[RPBE//rev-vdW-DF2] the reaction Hf(NH)Br3* → Hf(NH)Br2* + Br* on Hf/N-terminated HfN(100) (remark: this method puts whole depositions too far uphill): ΔEr (each adsorbed species calculated separately) = 0.40 eV
[r2SCAN+rVV10//rev-vdW-DF2] decomposition of surface-bound CH3CH2CH2CH to surface-bound CH3CH2CH2C and hydrogen adatom on Rh(100) (remark: not checked against measurements): ΔEr (each adsorbed species calculated separately) = -0.87 eV
[rev-vdW-DF2] CH3CH2I* → CH2CH2I* + H* on Ru(0001) precovered with 9.8 O/nm², simulation cell of 1.02 nm² in the surface plane (remark: not checked against measurements): ΔEr (each adsorbed species calculated separately) = 0.68 eV
[r2SCAN+rVV10//rev-vdW-DF2] CH2C(CH)NH* → CH2C(CH)N* + H* on Al/Cu-terminated θ-CuAl2(101) (remark: not checked against measurements; a pose that displaces a surface atom is lower): ΔEr (each adsorbed species calculated separately) = -0.55 eV
[RPBE//r2SCAN+rVV10] otherwise clean AlSb(110), reaction C2H5* + H* → C2H6(g) (recombinative desorption) at two top atoms that face each other across a trough (Al-C2H5 and Sb-H), 1.61 nm² cell (remark: not checked against measurements): ΔE to the non-interacting products (reaction energy) = -1.06 eV, reaction energy to the adsorbed products, before desorption = -0.88 eV, desorption energy E_des (gaseous product) = -0.17 eV
[rev-vdW-DF2] elementary step CH2C(C)NH2* → CHC(C)NH2* + H* at the Co/Si-terminated (110) surface of CoSi2 (remark: not checked against measurements): ΔEr (each adsorbed species calculated separately) = 0.10 eV
[rev-vdW-DF2//r2SCAN+rVV10] H-terminated Ge(001)-(2×1) except at the reaction site, reaction BCl3(g) → BCl2* + Cl* (dissociative adsorption; BCl2 goes to the Ge atom and Cl to the Sn atom) at neighbouring atoms of two dimers in one row (bare Ge and bare Sn), 2.56 nm² slab cell (remark: not checked against measurements): reaction energy ΔE, separated reactants → product = -1.21 eV
[r2SCAN on r2SCAN+rVV10 geometries] amorphous phase of GeSe, reaction Ge-Se + H2O → Ge-OH + H-Se of one molecule with one Ge-Se bond, averaged over 2 representative bonds (remark: the same calculation in r2SCAN+rVV10 missed its lab check on reaction energies; a learned potential made the glass; many such bonds gave no path): reaction energy relative to the gas-phase molecule and the pristine glass (negative = exothermic) = 1.19 eV
[rev-vdW-DF2] C–H bond scission in adsorbed ethylcyclopentadienyl to give cyclo[C(CH2CH2)CHCHCHCH]* + H* on Ir(100) (remark: not checked against measurements): ΔEr (each adsorbed species calculated separately) = -0.48 eV
[r2SCAN+rVV10//rev-vdW-DF2] SiH4* dissociation to SiH3* + H* on the (10-12) face of Si-terminated TaSi2 carrying 3.9 N(CH3)2 per nm², simulation cell of 1.53 nm² in the surface plane (remark: not checked against measurements; the layer rearranges into a higher form than its reference, and a lower one may exist; the surface itself rearranges): ΔEr (each adsorbed species calculated separately) = -0.55 eV
[optB88-vdW//rev-vdW-DF2] reaction Al(N(CH3)2)3Cl* → Al(N(CH3)2)2Cl* + N(CH3)2* on Al/Cu-terminated η2-CuAl(001) (axes b < c < a) (remark: this method puts whole depositions too far uphill): ΔEr (each adsorbed species calculated separately) = -0.29 eV
[RPBE//r2SCAN+rVV10] bare Cu2O(111), etch step Cl2(g) → 2 Cl (each on 1 Cu), with the surface's Cu-Cu formed, and Cu-Cu and Cu-Cu parted (Cl2 breaking its Cl-Cl bond), 1.24 nm² cell (remark: not checked against measurements; the surface is metastable, as it has a lower form): ΔE (separated reactants → product) = -3.12 eV
[rev-vdW-DF2//r2SCAN+rVV10] dried amorphous SiO2, with strained, exposed Si and 1.4 free OH per nm², reaction O-H* + WF6 → O-WF5* + HF (first ligand exchange), periodic cell with a 1.45 nm² cross section (remark: not checked against measurements; one patch of a glass that a learned potential made): ΔE_rxn (separated reactants → separated products) = -0.18 eV, reaction energy ΔEr before product desorption, referenced to the separated reactants = -0.63 eV, desorption energy of the gaseous byproduct = 0.45 eV
[r2SCAN+rVV10//rev-vdW-DF2] the reaction CH3CHCH2N(CH3)CH3* → CH3CHCHN(CH3)CH3* + H* on Ni/Si-terminated NiSi(010) (axes b < a < c) (remark: not checked against measurements): ΔEr (each adsorbed species calculated separately) = 0.12 eV
[PBE0-D3(BJ) on r2SCAN+rVV10 geometries] amorphous Ta3N5, reaction Ta-N + CH3OH → Ta-OCH3 + H-N of one molecule with one Ta-N bond, at one 1.98 Å bond picked for a low transition state, with the attacked Ta bonded to 5 N, and the leaving N to 3 Ta at angles of 95° and 159° to the bond (remark: the same calculation in r2SCAN+rVV10 missed its lab check on reaction energies; a learned potential made the glass; the search is unsure in glasses with a metal; the attacked bond doesn't fully break): reaction energy relative to the gas-phase molecule and the pristine glass (negative = exothermic) = 0.35 eV
[r2SCAN+rVV10//rev-vdW-DF2] Al(CH3)* → Al* + CH3* on the Al-terminated NiAl(100) surface (remark: this method puts whole depositions too far uphill): ΔEr (each adsorbed species calculated separately) = -0.27 eV
[r2SCAN+rVV10//rev-vdW-DF2] H2* → 2 H* on CO-precovered Mo(110) (12.5 CO/nm²), simulation cell of 1.12 nm² in the surface plane (remark: not checked against measurements): ΔEr (each adsorbed species calculated separately) = -1.59 eV
[r2SCAN+rVV10//rev-vdW-DF2] reaction C2H6* → 2 CH3* on Mo/Si-terminated tetragonal MoSi2(110) (remark: not checked against measurements): ΔEr (each adsorbed species calculated separately) = 0.49 eV
[rev-vdW-DF2] elementary step MoI4* + SiI3* → MoI3* + SiI4* on Si-terminated Mo5Si3(110) (remark: this method puts whole depositions too far uphill): ΔEr (each adsorbed species calculated separately) = -1.78 eV
[r2SCAN+rVV10] amorphous phase of ZrO2, reaction Zr-O + H2S → Zr-SH + H-O of one molecule with one Zr-O bond, single site chosen for a low-energy product: bond length 1.96 Å, Zr under attack with 6 O neighbors, departing O with 2 Zr neighbors and a bond angle of 146° (remark: this method missed its lab check on reaction energies; a learned potential made the glass; other bonds change too; the search is unsure in glasses with a metal): reaction energy relative to the gas-phase molecule and the pristine glass (negative = exothermic) = 0.24 eV
[r2SCAN+rVV10] Si0.5Ge0.5(001)-(2×1) at the Si in-plane lattice parameter (ε = −2.0%), otherwise clean, reaction SiCl2* → SiCl* + Cl* (decomposition of an adsorbed fragment; the group's Cl moves to a surface Si atom that is two bonds from its site) bridging the two atoms of one dimer (Si and Si), 2.36 nm² slab cell (remark: not checked against measurements; one random arrangement of the alloy): reaction energy (negative = exothermic) = 0.03 eV, reaction energy to the product at the most stable site found = -0.06 eV
[RPBE//r2SCAN+rVV10] otherwise bare GaSb(110), reaction CH3* + H* → CH4(g) (recombinative desorption) at two top atoms that face each other across a trough (Ga-CH3 and Sb-H), 1.58 nm² slab cell (remark: not checked against measurements): ΔE to the non-interacting products (reaction energy) = -1.19 eV, reaction energy to the adsorbed products, before desorption = -1.06 eV, desorption energy E_des (gaseous product) = -0.13 eV
[r2SCAN+rVV10//rev-vdW-DF2] CH4* → CH3* + H* on Co/Si-terminated CoSi(100) with 6.8 CH3/nm² preadsorbed, simulation cell of 1.17 nm² in the surface plane (remark: not checked against measurements; the layer rearranges into a higher form than its reference, and a lower one may exist; the slab's lower magnetic state isn't used): ΔEr (each adsorbed species calculated separately) = 0.87 eV
[r2SCAN on r2SCAN+rVV10 geometries] a-SiCN:H with 21 at.% H (modeled as Si46N32C26H28), reaction Si-N + H2 → Si-H + H-N of one molecule with one Si-N bond, one representative bond, length 1.81 Å, reacting Si center with 3 N and 1 C neighbors, departing N with 3 Si at 113° and 121° relative to the bond (remark: the same calculation in r2SCAN+rVV10 missed its lab check on reaction energies; the glass is a bond-switching model; other bonds change too; this glass's gap and easiest reactions may be those of defects): reaction energy relative to the gas-phase molecule and the pristine glass (negative = exothermic) = 1.11 eV
[RPBE//r2SCAN+rVV10] fluorinated α-Al2O3(0001) with 5.1 terminal and 5.1 bridging F per nm², etch step *AlF2 + *O + HF(g) + H2O(g) → *AlF2-F + *O-H + H2O(g) (HF splitting its H-F bond over AlF2 and O, with H2O as the proton's relay), periodic slab with a lateral area of 1.37 nm² (remark: not checked against measurements; other bonds change too; the product isn't quite the equation's): ΔE (separated reactants → separated products) = 0.06 eV, reaction energy before product desorption (relative to isolated reactants) = -0.49 eV
[optB88-vdW//rev-vdW-DF2] dissociation of adsorbed cyclo[CH(SiCl)CHCHCHCH] into adsorbed Cp and SiCl on the Si-terminated HfSi(210) surface (lattice parameters b < c < a) (remark: not checked against measurements): ΔEr (each adsorbed species calculated separately) = -0.31 eV
[r2SCAN+rVV10//rev-vdW-DF2] reaction CH2C(O)O* + O* → CHC(O)O* + OH* on the Pt(111) surface (remark: not checked against measurements): ΔEr (each adsorbed species calculated separately) = 0.16 eV
[r2SCAN+rVV10] amorphous Si3N4 with 4.3 NH2 and 4.3 NH per nm², etch step (*N)3SiF + HF(g) + HF(g) → (*N)2SiF2 + *NH + HF(g) (HF breaking the Si-N back bond, with a second HF as the proton's relay), at the Si that starts bonded to F at 1.61, N at 1.74, N at 1.74 and N at 1.75 Å, whose 1.74 Å bond breaks, 1.16 nm² cell (remark: not checked against measurements; its edge-sharing tetrahedra may be unusually reactive; one patch of a glass that a learned potential made; one site of one small amorphous model; the surface is metastable, as it has a lower form): ΔE (separated reactants → separated products) = -1.23 eV, reaction energy before product desorption (relative to isolated reactants) = -1.68 eV, desorption energy E_des of the volatile product = 0.45 eV
[RPBE//r2SCAN+rVV10] otherwise clean Ge(001)-2×1, reaction PH* → P* + H* (decomposition of an adsorbed fragment; the group's H moves to a surface Ge atom that is bonded to its site) bridging neighbouring atoms of two dimers in one row (Ge and Ge), 2.56 nm² cell (remark: not checked against measurements; the surface rearranged as it relaxed): reaction energy to the product at the most stable site found = -0.11 eV
[optB88-vdW//rev-vdW-DF2] C-O bond scission in adsorbed CO to give C* + O* on Si/Ti-terminated Ti5Si3(0001) (remark: not checked against measurements; the program warned about an electronic state; an adsorbed atom has sunk below the surface): ΔEr (each adsorbed species calculated separately) = -5.14 eV
[RPBE//rev-vdW-DF2] reaction Ta(NH3)Cp(CO)4* → TaCp(CO)4* + NH3* on N-terminated ε-TaN(10-11) (remark: this method puts whole depositions too far uphill): ΔEr (each adsorbed species calculated separately) = -1.35 eV
[RPBE//rev-vdW-DF2] the reaction C2H4* → CH2CH* + H* on Al/Ru-terminated RuAl(110) (remark: not checked against measurements): ΔEr (each adsorbed species calculated separately) = -0.13 eV